{"formula": "C₁₁H₂₁AlO₆", "sg": "P-1", "xc": "r2SCAN+rVV10", "average Bader volume per Al atom [Å^3]": 4.1, "average Bader volume per H atom [Å^3]": 7.1, "average Bader volume per C atom [Å^3]": 8.9, "average Bader volume per O atom [Å^3]": 15.1}
{"formula": "Ag₂Cu₃F₈", "sg": "C2/m", "xc": "HSE", "theoretical minimum direct band gap [eV]": 3.67}
{"formula": "YScPdAg", "sg": "F-43m", "xc": "r²SCAN", "average Bader volume per Y atom [Å^3]": 15.4, "average Bader volume per Sc atom [Å^3]": 12.4, "average Bader volume per Pd atom [Å^3]": 28.6, "average Bader volume per Ag atom [Å^3]": 26.6}
{"formula": "CuNiF6", "sg": "R-3", "xc": "r2SCAN+U", "band-gap shift per unit pressure [meV/GPa]": -7.3, "theoretical ∂E_g/∂(ln V) [eV]": 0.30, "theoretical direct-gap volume deformation potential a_V [eV]": 0.30, "log-log slope of magnetic moment versus volume": -0.17, "modulus of hydrostatic compression [GPa]": 40.8}
{"formula": "Ag₂HgSiO₄", "sg": "Fmm2", "xc": "HSE", "theoretical E_gap [eV]": 1.15}
{"formula": "C₅H₇Cl₃O", "sg": "P2₁/c", "xc": "r2SCAN+rVV10", "main component V_zz of the EFG tensor at O [×10²¹ V/m²]": -15.9, "quadrupole asymmetry parameter for oxygen": 0.30, "modulus of the oxygen nuclear quadrupole coupling e²Qq/h [MHz]": 9.84, "highest nuclear quadrupole resonance frequency of oxygen [MHz]": 2.90}
{"formula": "CdSeCl", "sg": "P2/m", "xc": "r2SCAN+rVV10", "NN Se–Se separation [angstrom]": 2.39, "Cd–Cl nearest-neighbor distance [angstrom]": 2.53}
{"formula": "NaMgH₃", "sg": "Pnma", "xc": "r²SCAN", "elastic tensor component C11 [GPa]": 81.3, "elastic tensor component C12 [GPa]": 23.7, "elastic tensor component C13 [GPa]": 16.8, "elastic tensor component C22 [GPa]": 74.7, "elastic tensor component C23 [GPa]": 23.3, "elastic tensor component C33 [GPa]": 81.8}